Simulation summary

Task: estimate the r²SCAN result for a $\mathrm{Cl_{O}}$ center (next to 1 Ca, 1 Te and 1 Zr) in orthorhombic Ca1 O8 Te1 Zr2 [Cmmm] (1-in-16 replacement).
Answer: computed widest gap in the density of states around E$_{F}$ 1.367 eV and computed E$_{gap}$ (HOMO-LUMO) 0.000 eV